Simulation summary

Q: What does r²SCAN+rVV10 give for tetragonal SrTiO3(001) (SrO termination), clean at the outset, carrying 7.4 adsorbed HF per nm² (1.21 nm² surface cell) (remark: a rebuilt layer, which a real surface needn't reach; from a provisional projection)?
A: The ⟨ICOHP⟩ of intact Sr–O back bonds, before modification, surface Sr sites taking up 2 added F is -0.63 eV and the mean ICOHP of remaining strontium–oxygen back bonds after the modification at surface Sr attached to 2 added F is -0.54 eV.